{"compound": "bismuth magnesium manganese oxide Bi2MgMnO6", "space_group": "R3", "method": "r²SCAN+U", "magnetic moment [μB/atom]": 0.0}
{"compound": "scandium zirconium nitride Sc8ZrN6", "space_group": "C2/m", "method": "r2SCAN meta-GGA", "formation energy [eV/atom]": -1.7}
{"compound": "WC-type vanadium(III) nitride", "space_group": "P-6m2", "method": "r2SCAN meta-GGA", "shear modulus [GPa]": 279, "Young's modulus [GPa]": 664, "observed": "VN (Fm-3m): shear modulus = 159 GPa (isotropic average); VN (NaCl type, Fm-3m): Young's modulus = 357 GPa"}
{"compound": "CrP2O7", "space_group": "P21", "method": "HSE06 hybrid DFT", "calculated least direct gap [eV]": 2.19}
{"compound": "Th4Ge3N2", "space_group": "C2/m", "method": "r²SCAN+rVV10", "shear modulus [GPa]": 45, "Young's modulus [GPa]": 113}
{"compound": "NiGeB2O6", "space_group": "R-3", "system": "neutral O vacancy (V_{O})", "method": "r²SCAN+U", "change of the net moment by a vacancy [μB]": 0.00}
{"compound": "intermetallic PtAgBi2", "space_group": "P-3m1", "method": "r2SCAN meta-GGA", "magnetic moment [μB/atom]": 0.0}
{"compound": "Mg2ZrIr3", "space_group": "Cmmm", "system": "(132) surface", "method": "r2SCAN meta-GGA", "work function [eV]": 4.4}